DFT results

formula; space group; system; functional; remark; surface energy [J/m²]
CuMgS₂; P3m1, No. 156; (11-20) slab, 7.6 Å film; DFT-LDA; doubtful: it includes the strain energy of another functional's geometry; 0.6